HfZrW2Mo2 (space group Imm2, No. 44), +1.5% biaxial strain in the (001) plane by PBEsol => average DOS within approximately ±0.2 eV of the Fermi level 0.495 states/eV per atom, E(ε) − E(0) 7.124 meV per atom, direction-averaged in-plane stress σip (positive for tension) 4.251 GPa
AgCuAl2 (space group P-6m2), +1% biaxial strain in the (10-10) plane by r2SCAN+rVV10 => average DOS within approximately ±0.2 eV of the Fermi level 0.220 states/eV per atom, E(ε) − E(0) 2.098 meV per atom, direction-averaged in-plane stress σip (positive for tension) 2.193 GPa